Crystal	Case	Theory	max. atomic spin moment ms [μB]
CoCrS2Br2	2D form, uniaxial strain of +2% parallel to the shortest primitive vector, no Poisson relaxation	hybrid DFT (HSE06)	2.816